{"compound": "Mg3Zn2Se5", "space_group": "I-4m2", "system": "+3% uniaxial strain along [110]", "method": "hybrid DFT (HSE06)", "calculated band gap [eV]": 2.91}
{"compound": "HgGaAlTe3Se", "space_group": "P1", "method": "DFT-PBEsol", "calculated band gap [eV]": 0.77}
{"compound": "trigonal selenium", "space_group": "#152", "system": "at 2 GPa", "method": "DFT (LDA)", "remark": "doubtful: the gap is so narrow that the bands may be crossed or inverted", "calculated band gap [eV]": 0.07, "measured": "Se (hexagonal, P3121) at ambient pressure: band gap 1.74 eV (300 K)"}
{"compound": "B2NP", "space_group": "Pmn21", "system": "-2.25% uniaxial strain along [010]", "method": "DFT (r2SCAN)", "calculated band gap [eV]": 0.85}
{"compound": "Sr2PdPtAg2Ge4", "space_group": "C222", "method": "hybrid DFT (HSE06)", "calculated band gap [eV]": 0.00}
{"compound": "ReSTe", "space_group": "F-43m", "method": "WC", "remark": "doubtful: the gap is so narrow that the bands may be crossed or inverted", "calculated band gap [eV]": 0.06}
{"compound": "HfOTe", "space_group": "#129", "method": "ωB97X", "calculated band gap [eV]": 6.16}
{"compound": "Li2Pd3O4", "space_group": "Immm", "method": "DFT-PBEsol", "calculated band gap [eV]": 0.37}